DFT results

Task: estimate the hybrid DFT (HSE06) result for BaLaF5 [C2/c, #15].
Answer: theoretical minimum direct energy gap 9.32 eV and theoretical E_g (with SOC) 9.25 eV

Q: What does DFT (r2SCAN) give for Fe5Ge2 [C2/m, #12]?
A: The maximum atomic magnetic moment μ_max is 2.74 μB, the volume magnetization μ_0M is 1.75 T, the absolute value of the spin polarization at E_F is 39 % and the E(lowest non-FM order) − E(FM) is 73 meV per magnetic atom.